DFT-r2SCAN predicts that Ag2CrO2 (No. 164) has a formation energy of -1.33 eV per atom.
DFT-PBEsol gives the (01-18) Hf2N4ScSr surface (No. 166) a work function of 2.03 eV.